DFT results

When a Ca2LaN2(11-20) slab in R-3m (3.7 Å film) is calculated with HISS, the density of states within about 0.2 eV of the Fermi energy is 0.196 states/eV per atom.
When an Ag_Au center in Zr2AuAl2 in P4/mbm (1 in 8) is calculated with HSE06 (remark: doubtful: it includes the strain energy of another functional's geometry), the substitutional energy is 1.2 eV.
We ran r2SCAN+D3(BJ) on a two-dimensional structure of ZrSnS4 in Pmc2_1 (2 layers) and found that its cleavage energy is 0.3 J/m2.
When a Ca3Mg4(101) slab in I4/mmm (11.1 Å film) is calculated with r2SCAN, the ⟨dNN⟩ is 3.218 Å, the separation of the film's two opposite outermost atomic planes is 10.22 Å and the shortest nearest-neighbor distance is 3.015 Å.
When a neutral Ac_i center in NaAcTe2 in R-3m (28-atom cell) is calculated with HSE06, the largest on-site spin moment is 0.248 μB.
We ran HSE06 on chalcopyrite lithium aluminum telluride and found that its calculated widest band gap in the vicinity of the Fermi level is 3.162 eV and its calculated highest occupied to lowest unoccupied eigenvalue gap is 3.162 eV.
When a Cr_W center in HfWRuC in P-6m2 (1 in 8) is calculated with r2SCAN, the substitutional energy is 0.7 eV.
When a neutral Co-on-Ga antisite in Ti2Co2Ni2GaAl in P-4m2 (32-atom cell) is calculated with BEEF-vdW, the density of states within about 0.4 eV of the Fermi energy is 0.892 states/eV per atom, the spin polarisation of the electronic states near the Fermi level is -13.32 %, the net spin magnetization integrated over the cell is 7.762 μB and the largest on-site spin moment is 1.486 μB.
When the (100) surface of SrMnSb2 in P4/nmm (8.7 Å film) is calculated with BLYP (remark: not the ground state; doubtful: it includes the strain energy of another functional's geometry), the surface energy σ is 0.5 J/m2.
We ran optB88-vdW on Cd substituting for Pd (site 4 of 4) in Pd9ZnBi2 in P4/mmm (5.56% Cd) and found that its density of states within about 0.4 eV of the Fermi energy is 0.410 states/eV per atom.
We ran r2SCAN on a neutral V_Pd center (site 3 of 5) in La3ScPd12 in P4/mmm (32-atom cell) and found that its density of states within about 0.4 eV of the Fermi energy is 0.319 states/eV per atom.
When a neutral V_Rh center in ScRhIn5 in P4/mmm (28-atom cell) is calculated with PBEsol, the density of states within about 0.4 eV of the Fermi energy is 0.399 states/eV per atom.
We ran r2SCAN0 on a neutral V_Si center (site 4 of 5) in Si5C7 in Pm (24-atom cell) and found that its calculated widest band gap in the vicinity of the Fermi level is 2.580 eV and its calculated highest occupied to lowest unoccupied eigenvalue gap is 2.580 eV.
When a neutral V_Al center in Zr6AlO in R-3 (32-atom cell, from the pure elements) is calculated with HSE06 (remark: doubtful: it includes the strain energy of another functional's geometry), the formation energy E_f is 4.1 eV.
When NiRh2S4 in I4_1/amd is calculated with PBEsol, the density of states within about 0.4 eV of the Fermi energy is 0.577 states/eV per atom.
We ran HSE06 on a Nb5Al(010) slab in Cmmm (20.4 Å film) and found that its work function Φ is 4.9 eV.
When NiZn2Al6 in P-62m is calculated with r2SCAN, the density of states within about 0.2 eV of the Fermi energy is 0.278 states/eV per atom.
We ran optB88-vdW on a NaLi2LaP2(11-20) slab in P-3m1 (8.6 Å film) and found that its calculated minimum direct band gap is 1.189 eV.
When an Al_Sn center (next to 1 Ge and 3 Sn) in Sn3Ge7Si2 in P3m1 (1 in 9) is calculated with LDA (remark: doubtful), the density of states within about 0.4 eV of the Fermi energy is 0.117 states/eV per atom.
When an Ag2B2SSe3(100) slab in C2 (13.5 Å film) is calculated with PBEsol+D3(BJ), the electron affinity is 3.9 eV.
We ran HSE06 on a neutral V_Ge center in Ca2AlGeP in P2_1/m (30-atom cell, from the pure elements) (remark: doubtful: it includes the strain energy of another functional's geometry) and found that its formation energy E_f is 2.5 eV.
We ran r2SCAN+D3(BJ) on a two-dimensional structure of ScBiSb2Se6 in Cm (1 layer) and found that its me* is 0.22 m_e.
We ran HSE06 on Cd2Hg2ZnSe3S2 in Cm and found that its average distance from S to its 4 nearest neighbors is 2.526 Å and its average distance from Se to its 4 nearest neighbors is 2.626 Å.
When a BaAg3Sn(100) slab in I4mm (7.4 Å film) is calculated with r2SCAN+rVV10+SOC (remark: doubtful: it includes the strain energy of another functional's geometry), the surface energy σ is 0.9 J/m2.